Compound; Space group; System; Functional; Remark; Result
AgIn4Bi; Pm, monoclinic; -; LDA; -; DOS within ~0.4 eV of EF 0.417 states/eV per atom
SrMgZn; P31m, trigonal; neutral vacancy on the Mg sublattice (VMg), 27-atom cell; PBEsol; -; DOS within ~0.4 eV of EF 0.780 states/eV per atom
Ti2TaAl9; Fmmm, orthorhombic; neutral vacancy on the Al sublattice (VAl) (site 2 of 4), 36-atom cell; r2SCAN; -; DOS within ~0.4 eV of EF 0.421 states/eV per atom
Y2Pt; Pnma, orthorhombic; Ni at the Pt position (NiPt), 1 in 8; HSE06; -; DOS within ~0.4 eV of EF 0.760 states/eV per atom
ScHfAl4; F-43m, cubic; -; PBEsol; -; DOS within ~0.4 eV of EF 0.410 states/eV per atom
Mg4Au2In; R-3m, rhombohedral; neutral native Mg interstitial (Mg_{i}), 28-atom cell; LDA; -; DOS within ~0.4 eV of EF 0.317 states/eV per atom
NaFeH3; P6_3/mmc, hexagonal; -; HSE06; doubtful: the cell's symmetry or starting geometry may have kept it from a lower structure; "DOS within ~0.4 eV of EF 0.186 states/eV per atom; spin polarization around the Fermi energy -44.19 %; maximum local spin moment 2.502 μ_B"
Ta2Mo3CrC6; P3m1, trigonal; -; HSE06; -; DOS within ~0.4 eV of EF 0.328 states/eV per atom
Cu2SiSe3; Imm2, orthorhombic; Cl at the Se position (ClSe) (next to 3 Cu and 1 Si), 1 in 15; LDA; -; DOS within ~0.4 eV of EF 0.132 states/eV per atom
NbMoS2Se2; Imm2, orthorhombic; neutral vacancy on the Se sublattice (VSe) (next to 3 Mo), 24-atom cell; LDA; -; DOS within ~0.4 eV of EF 0.516 states/eV per atom
Ag5Al7; Pm; neutral C interstitial, 24-atom cell; LDA; -; DOS within ~0.4 eV of EF 0.299 states/eV per atom
Sr3ScIn12; P4/mmm, tetragonal; -; PBEsol; -; DOS within ~0.4 eV of EF 0.512 states/eV per atom